Computed values

When regular Zn-O bond near the a-Al2O3/a-InGaZn4O7 interface (0.2 Å into the amorphous Al2O3 from interface 1, total charge 0, reaction: Zn-O + H2O → Zn-OH + H-O) is calculated with HISS + transition-state theory with a kT/h prefactor (remark: one path at one site in one model; not checked against measurements), the log10(kf/s⁻¹) with zero-point energy correction at 125 °C is -4.5, the log10(kf/s⁻¹) with zero-point energy correction at 400 °C is 2.8, the common logarithm of the zero-point-corrected back-reaction rate in s⁻¹ at 125 °C is -2.5 and the common logarithm of the zero-point-corrected back-reaction rate in s⁻¹ at 400 °C is 4.0.
We ran LC-ωPBE + transition-state theory with a kT/h prefactor on a Si dangling bond (backed by three Si, a centre of the Pb family) near the interface of (110) silicon with a SiO2 overlayer (0.9 Å into the Si from interface 1, total charge 0, reaction: Si• + HF → Si-F + H) (remark: one path at one site in one model; the released atom ends up bonded, not free; not checked against measurements) and found that its log10(kf/s⁻¹) with zero-point energy correction at 125 °C is 0.6, its log10(kf/s⁻¹) with zero-point energy correction at 400 °C is 5.9, its common logarithm of the zero-point-corrected back-reaction rate in s⁻¹ at 125 °C is -2.3 and its common logarithm of the zero-point-corrected back-reaction rate in s⁻¹ at 400 °C is 4.2.
We ran r2SCAN+rVV10 + transition-state theory with a kT/h prefactor on a regular Al-O bond near the interface of Al2O3 on Ga-terminated GaAs(001) (1.2 Å into the amorphous Al2O3 from interface 1, the upper cation-terminated (001) face of GaAs against Al2O3, total charge 0, reaction: Al-O + H2O → Al-OH + H-O) (remark: one path at one site in one model; not checked against measurements) and found that its log10(kf/s⁻¹) with zero-point energy correction at 125 °C is 1.9 and its log10(kf/s⁻¹) with zero-point energy correction at 400 °C is 6.6.
When an ordinary C–C bond in the vicinity of the interface of SiO2 with the polar surfaces of 4H-SiC (model 4) (1.1 Å into the 4H-SiC from interface 1, the Si face, (0001), of 4H-SiC against SiO2, total charge 0, reaction: C-C + H2 → C-H + H-C) is calculated with r2SCAN + transition-state theory with a kT/h prefactor (remark: one path at one site in one model; not checked against measurements), the log10(kf/s⁻¹) with zero-point energy correction at 125 °C is -29.1, the log10(kf/s⁻¹) with zero-point energy correction at 400 °C is -11.7, the common logarithm of the zero-point-corrected back-reaction rate in s⁻¹ at 125 °C is -28.9 and the common logarithm of the zero-point-corrected back-reaction rate in s⁻¹ at 400 °C is -11.6.
When a near-interface Ge dangling bond backed by three O, GeO2 on Ge(001) (3.7 Å into the amorphous GeO2 from interface 2, total charge 0, reaction: Ge-H + H2O → Ge-OH + H2) is calculated with r2SCAN+rVV10 + transition-state theory with a kT/h prefactor (remark: one path at one site in one model; not checked against measurements), the log10(kf/s⁻¹) with zero-point energy correction at 125 °C is -12.5 and the log10(kf/s⁻¹) with zero-point energy correction at 400 °C is -1.9.
When a Si dangling bond (backed by one Ge, one O and one Si) near the interface of HfO2/SiO2 on Si0.75Ge0.25(001) strained to Si (0.6 Å into the Si0.75Ge0.25 from interface 1, the upper (001) face of Si0.75Ge0.25 against SiO2, total charge 0, reaction: Si-H + H′2 → Si-H′ + HH′) is calculated with HISS + transition-state theory with a kT/h prefactor (remark: one path at one site in one model; an end point may not be fully relaxed; more than one step, with one saddle converged; the same calculation in HSE06 missed its lab check), the log10(kf/s⁻¹) with zero-point energy correction at 125 °C is -12.0, the log10(kf/s⁻¹) with zero-point energy correction at 400 °C is -1.6, the common logarithm of the zero-point-corrected back-reaction rate in s⁻¹ at 125 °C is -15.7 and the common logarithm of the zero-point-corrected back-reaction rate in s⁻¹ at 400 °C is -3.8.
When an O vacancy in the near-interface region of SiO2 on polar-face GaN (3.0 Å into the amorphous SiO2 from interface 1, the Ga face, (0001), of GaN against SiO2, total charge 0, reaction: Si-Si + H2 → Si-H + H-Si) is calculated with HSE06 + transition-state theory with a kT/h prefactor (remark: one path at one site in one model; may include a change elsewhere in the stack; not checked against measurements), the log10(kf/s⁻¹) with zero-point energy correction at 125 °C is -21.0, the log10(kf/s⁻¹) with zero-point energy correction at 400 °C is -6.9, the common logarithm of the zero-point-corrected back-reaction rate in s⁻¹ at 125 °C is -20.4 and the common logarithm of the zero-point-corrected back-reaction rate in s⁻¹ at 400 °C is -6.5.
When an N-Ga3 dangling bond near the polar GaN/Si3N4 interfaces (0.8 Å into the GaN from interface 2, the N face, (000-1), of GaN against Si3N4, total charge 0, reaction: N-H + H′2 → N-H′ + HH′) is calculated with r2SCAN + transition-state theory with a kT/h prefactor (remark: one path at one site in one model; more than one step, with one saddle converged; not checked against measurements), the log10(kf/s⁻¹) with zero-point energy correction at 125 °C is -7.4, the log10(kf/s⁻¹) with zero-point energy correction at 400 °C is 1.2, the common logarithm of the zero-point-corrected back-reaction rate in s⁻¹ at 125 °C is -7.4 and the common logarithm of the zero-point-corrected back-reaction rate in s⁻¹ at 400 °C is 1.2.
We ran LC-ωPBE + transition-state theory with a kT/h prefactor on an unsaturated bond on a Si atom bonded to three other Si atoms, close to the interface of HfO2 on Si(001) (0.7 Å into the Si from interface 2, the lower (001) face of Si against HfO2, total charge 0, reaction: Si• + H2O → Si-OH + H) (remark: one path at one site in one model; the molecule starts bonded to another atom; the released atom ends up bonded, not free; an end point may not be fully relaxed; more than one step, with one saddle converged; not checked against measurements) and found that its log10(kf/s⁻¹) with zero-point energy correction at 125 °C is 8.4 and its log10(kf/s⁻¹) with zero-point energy correction at 400 °C is 10.5.
We ran HSE06 + transition-state theory with a kT/h prefactor on a Si dangling bond (backed by two Si and one Ge, a model of the Pb1 centre) near the interface of SiO2 on Si0.75Ge0.25(001) strained to Si (1.0 Å into the Si0.75Ge0.25 from interface 1, total charge -1, reaction: Si-H + H in a bond of the channel → bare Si + H2) (remark: one path at one site in one model; the bonds that change differ from those named; the reactants have a lower arrangement; this method missed its lab check) and found that its log10(kf/s⁻¹) with zero-point energy correction at 125 °C is -1.1 and its log10(kf/s⁻¹) with zero-point energy correction at 400 °C is 4.9.
We ran HISS + transition-state theory with a kT/h prefactor on a Ga DB (As_2O back-bonded) near Al2O3/In0.5Ga0.5As(001) with cation termination (0.5 Å into the In0.5Ga0.5As from interface 2, the lower cation-terminated (001) face of In0.5Ga0.5As against Al2O3, total charge 0, reaction: Ga-H + H′2 → Ga-H′ + HH′) (remark: one path at one site in one model; the reactants have a lower arrangement; not checked against measurements) and found that its log10(kf/s⁻¹) with zero-point energy correction at 125 °C is 9.8 and its log10(kf/s⁻¹) with zero-point energy correction at 400 °C is 11.3.
When a near-interface N dangling bond back-bonded to three Ga atoms in Al2O3/GaN(0001) (1.1 Å into the GaN from interface 2, the N face, (000-1), of GaN against Al2O3, total charge +1, reaction: among the atoms of N-H + H on an anion, a step that breaks N-H and O-H and forms N-H, Al-O and O-H) is calculated with r2SCAN + transition-state theory with a kT/h prefactor (remark: one path at one site in one model; a more direct path may be much lower; the reactants have a lower arrangement; not checked against measurements), the log10(kf/s⁻¹) with zero-point energy correction at 125 °C is 4.2 and the log10(kf/s⁻¹) with zero-point energy correction at 400 °C is 8.0.
We ran HISS + transition-state theory with a kT/h prefactor on an unsaturated bond on a Si atom bonded to three other Si atoms, close to the interface of HfSiO4 on Si(001) (0.6 Å into the Si from interface 1, the upper (001) face of Si against HfSiO4, total charge 0, reaction: Si-H → bare Si + H in a nearby bond) (remark: one path at one site in one model; the same calculation in HSE06 missed its lab check) and found that its log10(kf/s⁻¹) with zero-point energy correction at 125 °C is -21.9, its log10(kf/s⁻¹) with zero-point energy correction at 400 °C is -7.4, its common logarithm of the zero-point-corrected back-reaction rate in s⁻¹ at 125 °C is -0.4 and its common logarithm of the zero-point-corrected back-reaction rate in s⁻¹ at 400 °C is 5.2.
When a regular Si-O bond near the interface of amorphous SiO2 on amorphous InGaZnO4 (model 2) (2.1 Å into the amorphous SiO2 from interface 1, total charge 0, reaction: Si-O + NH3 → Si-NH2 + H-O) is calculated with RPBE + transition-state theory with a kT/h prefactor (remark: one path at one site in one model; may include a change elsewhere in the stack; not checked against measurements), the log10(kf/s⁻¹) with zero-point energy correction at 125 °C is -9.0, the log10(kf/s⁻¹) with zero-point energy correction at 400 °C is 0.2, the common logarithm of the zero-point-corrected back-reaction rate in s⁻¹ at 125 °C is -2.2 and the common logarithm of the zero-point-corrected back-reaction rate in s⁻¹ at 400 °C is 4.2.
We ran RPBE + transition-state theory with a kT/h prefactor on a Si dangling bond (backed by three C) near the interface of Al2O3 on 4H-SiC(0001) (0.8 Å into the 4H-SiC from interface 1, the Si face, (0001), of 4H-SiC against Al2O3, total charge 0, reaction: Si• + H2 → Si-H + H) (remark: one path at one site in one model; the same calculation in HSE06 missed its lab check) and found that its log10(kf/s⁻¹) with zero-point energy correction at 125 °C is 6.2 and its log10(kf/s⁻¹) with zero-point energy correction at 400 °C is 9.2.
We ran r2SCAN+rVV10 + transition-state theory with a kT/h prefactor on oxygen vacancy (V_O) in the vicinity of the Si4O5N2/Si(001) interface (0.8 Å into the amorphous Si4O5N2 from interface 1, total charge 0, reaction: among the atoms of Si-Si + H2, a step that breaks H-H and forms Si-H and Si-H) (remark: one path at one site in one model; a more direct path may be much lower; not checked against measurements) and found that its log10(kf/s⁻¹) with zero-point energy correction at 125 °C is 4.5, its log10(kf/s⁻¹) with zero-point energy correction at 400 °C is 8.2, its common logarithm of the zero-point-corrected back-reaction rate in s⁻¹ at 125 °C is -20.0 and its common logarithm of the zero-point-corrected back-reaction rate in s⁻¹ at 400 °C is -6.3.
We ran RPBE + transition-state theory with a kT/h prefactor on regular Zn-O bond near the a-HfO2/a-InGaZn4O7 interface (1.9 Å into the amorphous InGaZn4O7 from interface 2, total charge 0, reaction: among the atoms of Zn-O + HF, a step that breaks Zn-O, Zn-F, O-Hf, Hf-O and O-H and forms Zn-F, O-Hf, O-H and Hf-O) (remark: one path at one site in one model; a more direct path may be much lower; may include a change elsewhere in the stack; an end point may not be fully relaxed; not checked against measurements) and found that its log10(kf/s⁻¹) with zero-point energy correction at 125 °C is -0.7, its log10(kf/s⁻¹) with zero-point energy correction at 400 °C is 5.1, its common logarithm of the zero-point-corrected back-reaction rate in s⁻¹ at 125 °C is 4.2 and its common logarithm of the zero-point-corrected back-reaction rate in s⁻¹ at 400 °C is 8.0.
We ran HSE06 + transition-state theory with a kT/h prefactor on a regular O atom near the interface of amorphous Al2O3 on amorphous InGa3Zn2O8 (6.3 Å into the amorphous InGa3Zn2O8 from interface 1, total charge +1, reaction: O-H → H on another O, sought towards the channel's middle) (remark: one path at one site in one model; not checked against measurements) and found that its log10(kf/s⁻¹) with zero-point energy correction at 125 °C is 5.1, its log10(kf/s⁻¹) with zero-point energy correction at 400 °C is 8.5, its common logarithm of the zero-point-corrected back-reaction rate in s⁻¹ at 125 °C is 7.2 and its common logarithm of the zero-point-corrected back-reaction rate in s⁻¹ at 400 °C is 9.8.
We ran HISS + transition-state theory with a kT/h prefactor on an O vacancy near the interface of amorphous Al2O3 on bixbyite In2O3(001) (4.8 Å into the bixbyite In2O3 from interface 2, total charge +1, reaction: H in the O vacancy → the vacancy + H on a nearby anion) (remark: one path at one site in one model; not checked against measurements) and found that its log10(kf/s⁻¹) with zero-point energy correction at 125 °C is -7.6, its log10(kf/s⁻¹) with zero-point energy correction at 400 °C is 1.0, its common logarithm of the zero-point-corrected back-reaction rate in s⁻¹ at 125 °C is 2.0 and its common logarithm of the zero-point-corrected back-reaction rate in s⁻¹ at 400 °C is 6.7.